crystal  symmetry  method  result
intermetallic SrNi5Zn7  No. 44  r2SCAN  ρλ along the worst axis 31.0 ×10⁻¹⁶ Ω m²
intermetallic Ni2Pd4Zn  No. 12  r2SCAN  ρλ along the worst axis 13.4 ×10⁻¹⁶ Ω m²; charge-current spin polarization Pj 49 %
intermetallic Zr2Zn3Ga3  No. 47  r2SCAN  ρλ along the worst axis 19.1 ×10⁻¹⁶ Ω m²
SrMgIn  Pnma  r2SCAN  ρλ along the worst axis 31.2 ×10⁻¹⁶ Ω m²
Ti8ZnSb2  C2/m  r2SCAN  ρλ along the worst axis 44.8 ×10⁻¹⁶ Ω m²
Ca5Mg3  P4/mmm  r2SCAN  ρλ along the worst axis 14.2 ×10⁻¹⁶ Ω m²
intermetallic CrAu3  No. 139  r2SCAN  ρλ along the worst axis 41.7 ×10⁻¹⁶ Ω m²
intermetallic Rh2CrAl  No. 123  r2SCAN  ρλ along the worst axis 17.3 ×10⁻¹⁶ Ω m²